* SnZn2GeO6 (R3), Al_Ge center, site fraction 1/4: GGA-PBEsol substitution energy -1.67 eV
* Ga3As2Sb (P3m1), (11-20) surface, 4.1 Å film: GGA-PBE theoretical band gap 1.30 eV
* gallium aluminum nitride Ga2AlN3 (P3m1), Ga_i^0 center, 36-atom simulation cell: GGA-PBE largest shift of a host atom 1.255 Å
* ScSbGe2Se5 (P3m1): PET-MAD-S 1.6 (machine-learned potential) (remark: doubtful: it includes the strain energy of another functional's geometry) energy of mixing from Sc2Ge2Se5 and Sb2Ge2Se5 in the P-3m1 structure -5.707 meV/atom
* AlInNSb (R3m), S_Sb center, site fraction 1/7: TPSS (remark: doubtful: it includes the strain energy of another functional's geometry) substitution energy -2.14 eV
* α-cadmium sulfate, Ga_Cd center, site fraction 1/4: GGA-PBE (remark: doubtful) net spin moment of the cell 0.500 μB, largest spin moment on one atom 0.241 μB
* Sc4SeS5, neutral S vacancy (site 1 of 5) in a sheet, 30-atom cell: GGA-PBE (remark: doubtful) ionization potential 5.22 eV
* Mo-Ru-Co compound Mo3Ru6Co (P3m1), Cr_Mo center (site 1 of 3), 11.1% Cr substitution: GGA-PBEsol density of states within about 0.4 eV of the Fermi level 1.016 states/eV per atom, spin polarisation near the Fermi level -2.06 %, net spin moment of the cell 4.208 μB, largest spin moment on one atom 1.327 μB